DFT results

orthorhombic MoS3 (Imma), (001)-plane biaxial strain: +1% by DFT (r2SCAN) → electronic density of states near the Fermi level (within about 0.2 eV) 0.647 states/eV per atom, strain-induced change in total energy 2.115 meV per atom, mean biaxial stress (tension positive) 1.850 GPa
tetragonal Mg2ScNi3 (P4/mmm) by MACE-MPA-0 (machine-learned potential) → formation energy -0.3 eV per atom